Formula  Symmetry  Method  Result
orthorhombic Cs2Pt3Se4  Fmmm  r2SCAN+rVV10  formation energy -0.8 eV per atom
(001)-oriented monoclinic palladium(II) acetate surface  P21/m  r2SCAN+rVV10  ionization potential 3.6 eV
orthorhombic La3Al2Sn2  Immm  PBEsol  shear modulus 37 GPa; Young's modulus 92 GPa
tetragonal ordered Hg0.25Cd0.75Se  P-4m2  PBEsol  mean surface energy of the equilibrium shape 0.257 J/m²; flatness of the equilibrium shape 1.74; elongation of the equilibrium shape 1; sphericity of the equilibrium shape 0.85; formation energy of a 5 nm particle -0.414 eV per atom